Compound  Theory  Remark  Migration barrier in the easiest direction minus the bulk's, plus the segregation energy [eV]
diffusion of the Si vacancy along the (103)[010] symmetric tilt grain boundary in C11b MoSi2  RPBE  not checked against measurements  -0.91